Computed values

hybrid DFT (HSE06) gives CdAsP (I212121) a magnetic moment of 0.00 μB/atom.